Computed values

Crystal, Symmetry, Case, Method, Density of electronic states g(E) within roughly 0.4 eV on either side of the Fermi level [states/eV per atom]
PtNi2Te3S3, R3, -, r²SCAN+rVV10, 0.410
TiMo3, Immm, -, hybrid DFT (HSE06), 0.515
Sc3Ni8In, R3m, -, HISS, 0.499
low-temperature orthorhombic La2CuO4, -, "Bi on the Cu site, 1/4 substitution", DFT (r2SCAN), 0.145